Compound  Space group  Case  Theory  Remark  Result  experiment
B3 MgSe  -  -  PBE+D3(BJ)  -  calculated band gap 2.55 eV  band gap = 4.05 eV (zinc blende, 300 K)
AuPt  No. 123  -  LDA  doubtful: it includes the strain energy of another functional's geometry  enthalpy of mixing ΔH_mix with respect to pure Fm-3m platinum and Fm-3m gold 95.46 meV atom⁻¹  -
ordered Cd0.75Zn0.25Te0.5Se0.5  No. 35  neutral cadmium vacancy defect (site 1 of 2), 32-atom host supercell, chemical potentials taken from the elemental phases  MACE-MPA-0+D3(BJ) (machine-learned potential)  -  defect formation enthalpy ΔHf 1.50 eV  -
ordered Ge0.5Si0.5O2  No. 65  neutral germanium-on-silicon antisite, supercell size: 24 atoms  PBEsol  -  mean outward NN displacement Δr around the defect 0.068 Å; maximum host-atom displacement 0.082 Å  -
(11-20)-oriented TaHfN2 surface  No. 187  thickness t = 4.5 Å  r2SCAN  -  density of states within about 0.2 eV of the Fermi energy 0.643 states/eV per atom  -
mohite (SnCu2S3)  -  (010) slab, thickness t = 17.5 Å  r2SCAN  -  surface energy per unit area 0.51 J m⁻²  -
(010)-oriented MoHfO5 surface  No. 8  thickness t = 3.8 Å  r2SCAN  -  average nearest-neighbor distance 1.851 Å; slab thickness between the outermost nuclei 3.395 Å; minimum nearest-neighbour distance 1.735 Å  -
ordered NaO3I0.5Br0.5  No. 4  -  MACE-MPA-0 (machine-learned potential)  -  volume 16.4 A^3/atom  -
AlGa2P3  No. 2  neutral aluminum interstitial, 24-atom host supercell, chemical potentials taken from the elemental phases  PBE  -  defect formation enthalpy ΔHf 1.89 eV  -
(100)-oriented D022 Al3V surface  -  thickness t = 3.8 Å  r2SCAN  doubtful: it includes the strain energy of another functional's geometry  surface energy per unit area 1.96 J m⁻²  -
ScGe2SbTe5  No. 156  chlorine substitutional on tellurium (next to 3 Ge and 3 Sb), 1 of 20 replaced  LDA  doubtful  total magnetization of the cell 0.000 Bohr magnetons; maximum local spin moment 0.000 Bohr magnetons  -
AlCuAg  No. 156  -  EAM (force field)  -  volume 15.4 A^3/atom  -
CaSiGe  No. 160  -  PET-OMat-S (machine-learned potential)  without LO-TO splitting  highest phonon wavenumber at q = 0 (without LO–TO splitting) 319 cm^-1  -
GaP  No. 160  tin substitutional on gallium, +1.6% biaxial strain in the (111) plane, 1/16 doping  PBE  -  a 3.954 Å; lattice parameter c 9.570 Å; average distance from the impurity site to the 4 nearest atoms 2.578 Å; change in average atomic volume 1.036 %  -
ordered Cd0.5Zn0.5SnO3  No. 146  neutral oxygen vacancy defect (4-fold site), 40-atom host supercell, chemical potentials taken from the elemental phases  SevenNet-0+D3(BJ) (machine-learned potential)  -  defect formation enthalpy ΔHf 3.76 eV  -
(001)-oriented pyrite-type ZnS2 surface  -  thickness t = 9.0 Å  PBE  -  ionization potential 5.15 eV  -